formula, system, method, remark, log10 of the barrier-crossing rate constant (k in s⁻¹) at 100 °C, log10 of the barrier-crossing rate constant (k in s⁻¹) at 200 °C, log10 of the barrier-crossing rate constant (k in s⁻¹) at 300 °C, log10 of the barrier-crossing rate constant (k in s⁻¹) at 400 °C
a-SiO2 (4.1 OH/nm²), "reaction O-H* + O-Zr(OH)3* → (O)2Zr(OH)2* + H2O (condensation; following O-H* + ZrCl4 → O-ZrCl3* + HCl and then O-ZrCl3* + H2O → O-ZrCl2(OH)* + HCl and then O-ZrCl2(OH)* + H2O → O-ZrCl(OH)2* + HCl and then O-ZrCl(OH)2* + H2O → O-Zr(OH)3* + HCl; the grafted Zr is bonded to one O and one OH of the surface), periodic cell with a 1.45 nm² cross section", transition-state theory on rev-vdW-DF2//r2SCAN+rVV10, not checked against measurements; may be largely strain; one patch of a glass that a learned potential made; the products lie above the transition state, 7.9, 8.9, 9.5, 9.9